formula, space group, theory, ΔHf [eV atom⁻¹]
thallium silver titanium bromide (TlAgTiBr₆), "P312, No. 149", r2SCAN+rVV10, -1.01
Pa3Sb4, I-43d, r2SCAN+rVV10, -0.65
thallium copper mercury selenide (TlCuHgSe₂), "P2/c, No. 13", r2SCAN+rVV10, -0.22
thallium strontium tantalum sulfide (TlSrTaS₄), "P2₁/m, No. 11", r2SCAN+rVV10, -1.37
calcium iron phosphide (Ca₂Fe₁₂P₇), "Pm, No. 6", r²SCAN, -0.48
La₃MgIn₂ intermetallic, "P3̄m1, No. 164", r²SCAN, -0.49
CaYAuIn intermetallic, "P4mm, No. 99", r²SCAN, -0.74
Sc₃AuZn₂ intermetallic, "P3̄m1, No. 164", r²SCAN, -0.56
V2Si2O7, P-1, r2SCAN+U, -2.81
Bi₆TiO₈(PO₄)₂, "C2, No. 5", r²SCAN, -1.95
Sc₂VCo₃ intermetallic, "P6₃/mmc, No. 194", r²SCAN, -0.20
Hf₂Co₂Ir intermetallic, "P4/mbm, No. 127", r²SCAN, -0.43
La₂YIr₂ intermetallic, "P4/mbm, No. 127", r²SCAN, -0.68
Hf2Pd3, C2/m, r²SCAN, -0.69
silver rhodium selenide (AgRhSe₄), "P2/m, No. 10", r²SCAN, -0.28
CaScIr intermetallic, "P4/nmm, No. 129", r²SCAN, -0.69
MnPdAuIn intermetallic, "F4̄3m, No. 216", r²SCAN, -0.41
Mg₂AgZn₃ intermetallic, "Fmmm, No. 69", r²SCAN, -0.11
Y₂CoNiGa₄ intermetallic, "Amm2, No. 38", r²SCAN, -0.60
ZnMnSeS, "R3m, No. 160", r²SCAN, -0.97
Sr3Ag4Sn7, C2/m, r²SCAN, -0.37
Sr₂Rh₂Ga intermetallic, "Immm, No. 71", r²SCAN, -0.52
C₉H₉BrN₂O₄, "P1̄, No. 2", r2SCAN+rVV10, -0.37
RbKNaBP₂, "C2/m, No. 12", r2SCAN+rVV10, -0.53